SrCa3Cu2 (space group C2/m) / r²SCAN / mean Sr Bader volume 27.2 Å^3 / mean Ca Bader volume 28.7 Å^3 / mean Cu Bader volume 39.2 Å^3
K3TlCo2F9 (space group P-3m1) / HSE06 / magnitude of the largest Co magnetic moment within atomic spheres 2.59 μB / magnitude of the largest Tl magnetic moment within atomic spheres 0.22 μB